We ran HSE06 ΔSCF on r²SCAN+rVV10 geometries on a C atom (bonded to 2 H, N and C) of intact adsorbed (3-aminopropyl)triethoxysilane on hydroxylated monoclinic ZrO2(-111) surface (4.5 bridging OH/nm²) (areal coverage of 0.75 per square nanometer) (remark: not checked against measurements; a bond of the surface opens) and found that its core-level C 1s binding-energy shift (relative to C bonded to 2 H, N and C in gaseous APTES) is -0.34 eV.
When Ge-Ge bond cleavage in GeH2(GeH3)-GeH3 (a cluster model of germanium) by OH⁻ in aqueous solution (reactants plus 4 explicit H2O, etchant conc. 1 M, direct non-adduct route) is calculated with ωB97M-V/C-PCM//B3LYP-D4 (remark: this method missed its lab check; ωB97M-V's barriers for Ge and SiGe are far above those from measured etch rates), the Gibbs energy barrier at 25 °C (largest rise from the reactants or any minimum reached first) is 103.0 kJ/mol and the log10 of the Eyring rate per bond in s⁻¹ (25 °C, 1 mol/L of etchant) is -5.3.
When a regular Si-O bond near the interface of SiO2 on the polar faces of Al0.25Ga0.75N (1.6 Å into the amorphous SiO2 from interface 1, the metal face, (0001), of Al0.25Ga0.75N against SiO2, total charge 0, reaction: Si-O + H2O → Si-OH + H-O) is calculated with HISS (remark: one path at one site in one model; may include a change elsewhere in the stack; not checked against measurements), the energy of the transition state relative to the neutral site alone and H2O in the gas is 0.52 eV and the energy of the final state relative to the neutral site alone and H2O in the gas is -2.61 eV.
We ran harmonic transition-state theory on RPBE//rev-vdW-DF2 on SiHCl3* → SiCl3* + H* on Si-terminated C54-TiSi2(111) with 13.2 F/nm² preadsorbed (slab cell with a surface area of 1.36 nm²) (remark: the surface itself rearranges; the layer rearranges into a lower form than its reference; the barrier may be too high, as the path starts above the reactants' lowest state; counts from the reactant's rearranged layer; the top may be too high, as its layer is in a higher form than the reactant's; the search may have missed a lower arrangement of the layer; may include a further rebuilding of the surface; the layer is metastable; may be too fast, as any rise to the separated fragments isn't counted; the reactant is unbound in this method, so this means little) and found that its log10 of the forward rate constant in s⁻¹ (200 °C) is -16.3, its log10 of the forward rate constant in s⁻¹ (300 °C) is -11.3 and its log10 of the forward rate constant in s⁻¹ (400 °C) is -7.7.
When Hf0.75Zr0.25O2 with the monoclinic P21/c structure, Ba acceptors on 6.25% of the cation sublattice, O-site vacancies (3.12%) providing charge compensation (no applied stress, one SQS realization with cell contents Hf23Zr7Ba2O62) is calculated with HSE06 on r²SCAN+rVV10 geometries (remark: not checked against measurements), the highest filled level relative to the polar Pca21 phase's (aligned at the anions) is -0.01 eV and the lowest empty level relative to the polar Pca21 phase's (aligned at the anions) is 0.14 eV.
When the reaction MoH2Cp2* → MoH2(Cp)* + (Cp)* on Mo/N-terminated β-Mo2N(001) is calculated with harmonic transition-state theory on r²SCAN+rVV10//rev-vdW-DF2 (remark: the same calculation in rev-vdW-DF2 missed its lab check on barriers; an adsorbate's ring lies on the surface, and has nearly left its metal; it probably has a faster way to split), the log10 of the forward rate constant in s⁻¹ (200 °C) is 11.9, the log10 of the forward rate constant in s⁻¹ (300 °C) is 12.2 and the log10 of the forward rate constant in s⁻¹ (400 °C) is 12.4.
When a Ti atom (bonded to 1 C at 2.08 Å, 4 Al at 2.77 to 2.92 Å and 4 Ti at 2.88 to 2.98 Å; 3.3 Å from the defect's centre; 4.1 Å into the electrode from the electrode's outer plane) at Cl on C's site (0.8 Å into the electrode from the electrode's outer plane) in a stack of monoclinic HfO2(001) between Ti3AlC(001) electrodes is calculated with PBEsol ΔSCF on r²SCAN geometries (remark: atoms' shifts narrowly missed their lab check; one small model of the interface; includes a wider rearrangement of the stack; the stack's own moments are left out), the core-level Ti 2p binding-energy shift (relative to the same atom without the defect) is -0.12 eV, the initial-state part of the Ti 2p shift (relative to the same atom without the defect) is -0.07 eV and the final-state (screening) part of the Ti 2p shift (relative to the same atom without the defect) is -0.05 eV.
We ran G0W0@ωB97X-D3(BJ)//ωB97X-D3(BJ) on gaseous OsOCl (name: chlorooxoosmium) (remark: not checked against measurements) and found that its binding energy of occupied level 7 (counted from the highest, with levels of like energy grouped) is 13.3 eV, its binding energy of occupied level 8 (counted from the highest, with levels of like energy grouped) is 13.7 eV, its binding energy of occupied level 9 (counted from the highest, with levels of like energy grouped) is 14.7 eV, its binding energy of occupied level 10 (counted from the highest, with levels of like energy grouped) is 15.2 eV, its binding energy of occupied level 11 (counted from the highest, with levels of like energy grouped) is 16.0 eV and its binding energy of occupied level 12 (counted from the highest, with levels of like energy grouped) is 25.5 eV.
When a Si vacancy with added 4 H near the interface of Si4O5N2 on Si(001) (3.4 Å into the Si from interface 1) is calculated with DFT-r2SCAN (remark: one site in one model; a nearby site is lower; a lower state of another sort isn't counted; a broken-symmetry spin state; not checked against measurements), the binding energy (positive if bound) relative to 4 free H atoms (charge 0 before and after) is 12.73 eV, the binding energy (positive if bound) relative to 4 free H atoms (Fermi level at the VBM of Si) is 12.73 eV and the binding energy (positive if bound) relative to 4 free H atoms (Fermi level at mid-gap of Si) is 12.73 eV.
When silicon (space group Fd-3m) with a substitutional cadmium concentration of 1.5×10²¹ atoms/cm³ (3.12 at.%) (neutral dopants in a periodic supercell, undoped r2SCAN lattice parameters, without SOC) is calculated with HSE06 on r²SCAN geometries (remark: not checked against measurements; its carriers are neither clearly free nor bound; the valence band edge is ill-defined), the theoretical mean energy of the lowest minority-spin impurity band in the gap (above the valence band edge) is 0.14 eV, the theoretical bottom of the lowest minority-spin impurity band in the gap (above the valence band edge) is -0.17 eV, the theoretical top of the lowest minority-spin impurity band in the gap (above the valence band edge) is 0.92 eV, the filling of the lowest minority-spin impurity band in the gap is 75 %, the share on Cd of the lowest minority-spin impurity band in the gap is 20 % and the share on Cd's neighbors of the lowest minority-spin impurity band in the gap is 36 %.
When Ca on Hf's site next to Nb on Hf's site in monoclinic HfO2 (P21/c) (charge 0, spin 1/2, about C1 symmetry, nucleus: Hf with 7 O at 2.04 to 2.20 Å, 2.09 Å from the atom with the most spin) is calculated with DD-PBE0 on HSE06 geometries (remark: this charge is never the stable one), the net spin on the atom (in its Voronoi cell) is -0.017 electrons.
We ran DFT-r2SCAN on NbAl3 (niobium trialuminide) (I4/mmm, tetragonal) (D0₂₂, equal biaxial tensile strain within the (100) plane, zero stress along the plane normal) (remark: not checked against measurements; in r2SCAN an instability sets in before the peak) and found that its ideal biaxial strength (first peak of the true stress) is 17.8 GPa, its engineering biaxial strain at the peak stress is 11 % and its ratio of the ideal strength to the biaxial modulus is 0.062.
When the rearranged defect that replaces one Al with Cl in Al6Re (Cmcm, orthorhombic) is calculated with PBEsol + defect scattering theory (remark: not checked against measurements; only the initial slope, as a whole at.% may add far less; less reliable, as a host atom has left its site), the residual resistivity in the dilute limit (averaged over directions) is 66.8 μΩ cm per at.%.
We ran DFT-HSE06 on near-interface oxygen vacancy in a-La2O3/a-SiO2 (0.3 Å into the amorphous SiO2 from interface 1, total charge +2, reaction: H in the O vacancy + H on a nearby anion → the vacancy + H2) (remark: one path at one site in one model; the end was held apart, and is no minimum; the H2 is bound to the site; a doubtful saddle; no saddle lies above both ends; not checked against measurements) and found that its reverse barrier is 0.00 eV.
When a Zn atom (with a share of the trapped electrons; neighbours O at 1.88 and 2.01 Å; nearest metal Ga at 2.34 Å; 1.53 Å from the defect) at an O vacancy (charge 0; the missing O was bonded to 2 Ga and 1 Zn; nearest metals Zn at 1.5 Å, Ga at 1.9 Å, Ga at 2.4 Å, Ga at 2.9 Å and Zn at 3.2 Å) in amorphous Ga-Zn oxide (Ga:Zn = 1:2) is calculated with LAK ΔSCF on r²SCAN geometries (remark: not checked against measurements; a learned potential made the glass; includes a lasting rearrangement of the glass), the core-level Zn 2p binding-energy shift (relative to its element's mean in the defect-free film) is 0.18 eV.
We ran HSE06 on r²SCAN geometries on an O atom (bonded to 3 In and 1 Zn; 2.34 Å from the defect) at interstitial H (charge -1; as H on metal; nearest metals Zn at 1.7 Å, Zn at 2.0 Å, In at 2.0 Å, In at 2.8 Å and Zn at 3.3 Å) in amorphous oxide of In and Zn in the atomic ratio 1:2 (remark: such values missed their lab check; a learned potential made the glass; it may ionize in a larger cell; usually not the lowest form at this charge) and found that its quadrupole coupling C_Q of ¹⁷O is 2.36 MHz.
When B3-type BeO with Mg at 50% cation-site occupancy (no applied stress, one SQS realization with cell contents Be24Mg24O48) is calculated with DFT (LDA) (remark: not checked against measurements), the lattice constant a is 4.140 Å.
When an O atom (bonded to 4 In; 3.05 Å from the defect) at interstitial H (charge -1; as H on metal; nearest metals In at 1.7 Å, In at 3.1 Å, In at 3.1 Å, In at 3.2 Å and In at 3.5 Å) in amorphous In2O3 is calculated with HSE06 on r²SCAN geometries (remark: such values missed their lab check; a learned potential made the glass; usually not the lowest form at this charge; includes a lasting rearrangement of the glass), the quadrupole coupling C_Q of ¹⁷O is 2.53 MHz.
When GB diffusion of Th in the Σ5 (310)[001] symmetric tilt GB of fcc Ir is calculated with DFT-PBEsol (remark: the same calculation in r2SCAN missed its lab check), the segregation energy from its most stable site in bulk Ir (negative if bound) is -3.90 eV.
When the gas-phase formation of MoBrCl4 and HCl from MoCl5 and HBr by protonolysis is calculated with PW6B95-D3(BJ)//ωB97X-D3(BJ) (remark: the same calculation in ωB97M-V missed its lab check on activation energies), the activation enthalpy at 298 K (from separated reactants, doublet path) is 11.2 kJ/mol.
We ran DD-PBE0 on HSE06 geometries on the point defect Ag_i in GaN (gallium nitride) (charge +2, spin 1/2, about Cs symmetry, nucleus: Ga with 4 N at 1.90 to 2.01 Å and 1 Ag at 2.57 Å, 2.01 Å from the atom with the most spin, mean of 2 alike) and found that its quadrupole coupling eQVzz/h of ⁶⁹Ga is -29.7 MHz and its net spin on the atom (in its Voronoi cell) is -0.006 electrons.
We ran rev-vdW-DF2 on H2 on Al/Rh-terminated RhAl(110) in the presence of preadsorbed N(CH3)2 (3.0 × 10¹⁴ cm⁻²) (slab cell with a surface area of 1.01 nm²) (remark: it may split as it lands) and found that its net Bader charge on the adsorbate is -0.07 e, its work function change on adsorption is -0.19 eV and its highest harmonic wavenumber of the adsorbate is 2226 cm-1.
We ran r²SCAN + T-matrix and Boltzmann transport on the point defect Sb_Zn in ZnSe (zinc selenide) (charge state +1, free-carrier scattering neglected) (remark: this method missed its lab check on dopants that give free carriers; the defect's scattering is probably a little low) and found that its threshold defect concentration (lowering the lattice thermal conductivity at 300 K by 10%) is 4.4e+18 cm⁻³ and its threshold defect concentration (lowering the lattice thermal conductivity at 300 K by 50%) is 1.1e+20 cm⁻³.
When the point defect Fe_i in Ge (germanium) (at the measured lattice, charge +1, spin 3/2, about C3v symmetry, nucleus: Ge with 4 Ge at 2.44 to 2.49 Å and 1 Fe at 2.92 Å, 2.92 Å from the atom with the most spin, mean of 3 alike) is calculated with PBEsol on HSE06 geometries, the net spin on the atom (in its Voronoi cell) is -0.011 electrons.
When Ge on La's site next to Ge on La's site in hexagonal La2O3 (P-3m1) (charge +1, spin 1/2, about C1 symmetry, nucleus: O with 1 Ge at 1.79 Å and 2 La at 2.44 to 2.45 Å, 2.74 Å from the atom with the most spin) is calculated with DFT-HSE06 (remark: this charge is never the stable one), the principal ¹⁷O hyperfine value (smallest in size) is -36.4 MHz, the principal ¹⁷O hyperfine value (middle in size) is -36.5 MHz, the principal ¹⁷O hyperfine value (largest in size) is -56.5 MHz and the core-polarization part of the isotropic ¹⁷O hyperfine coupling is 4.91 MHz.
When acid hydrolysis of the Mo–O bond in the MoO3 cluster model MoO2(OH)-OMoO2OH by aqueous H3O⁺ (explicit solvation by 4 extra waters, 1 molar etchant, hydrolytic mechanism) is calculated with ωB97M-V/SMD//B3LYP-D4 (remark: this method missed its lab check; includes the metal's uptake of water; the metal may hold too few waters; forms with a further bridge, which can be much lower, were left out), the electronic energy of the reactant complex relative to the separated reactants is -73.2 kJ/mol, the electronic energy of the transition state relative to the separated reactants (Mo-O breaks) is -36.2 kJ/mol and the electronic energy of the product complex relative to the separated reactants is -53.5 kJ/mol.
We ran DFT-HSE06 on the point defect Ir_Al in zinc-blende aluminum phosphide (F-43m, cubic) and found that its emission width at 300 K (electron capture at charge +1) is 0.29 eV.
We ran r²SCAN+rVV10 + transition-state theory with a kT/h prefactor on an O vacancy near the interface of Al2O3 on Si(001) (2.8 Å into the amorphous Al2O3 from interface 1, the upper (001) face of Si against Al2O3, total charge 0, reaction: the O vacancy + H2 → 2 H on its cations) (remark: one path at one site in one model; not checked against measurements) and found that its log10 of the zero-point-corrected forward rate per second (at 125 °C) is 4.4, its log10 of the zero-point-corrected forward rate per second (at 400 °C) is 8.1, its log10 of the zero-point-corrected reverse rate per second (at 125 °C) is -9.6 and its log10 of the zero-point-corrected reverse rate per second (at 400 °C) is -0.2.
When the band of the rock of CH3 bonded to N (the 3rd highest in wavenumber of 4 such; one mode per cell) at the reacting site before the step NMe2* → NMe* + CH3* (earlier: NMe2 is adsorbed alone) on bare Mo(110) (1.1 nm² cell) is calculated with rev-vdW-DF2 (remark: not checked against measurements), the infrared intensity (per cell, field normal to the surface) is 0.0 km/mol.
We ran ωB97X-D3(BJ) on the gas-phase formation of GaI3 and HF from GaFI2 and HI by protonolysis and found that its Ga-F distance (reacting bond in the first reactant) is 1.75 Å, its Ga-F Mayer bond order (reacting bond in the first reactant) is 1.01, its Hirshfeld charge on the Ga in the first reactant is 0.46 e, its H-I distance (reacting bond in the second reactant) is 1.61 Å and its H-I Mayer bond order (reacting bond in the second reactant) is 0.99.
We ran RPBE//rev-vdW-DF2 on RuCl4 adsorbed on the Al/Ru termination of RuAl(110) (remark: the same calculation in rev-vdW-DF2 missed its lab check) and found that its adsorption energy (negative if bound) is -4.04 eV and its formation energy (against Ru(s), HCl(g) and H2(g)) is -2.32 eV.
We ran DFT-HSE06 on V_O near the interfaces of an Al2O3/SiO2 bilayer on Si(001) (interface 3, second contact of SiO2 with Al2O3, 2.2 Å into a-SiO2, Al/Si coordination 1/1) (remark: one site in one model; a metastable level; this method missed its lab check; includes rebonding) and found that its mass-weighted displacement ΔQ between the charge states (+2/+1) is 13.8 amu^½ Å.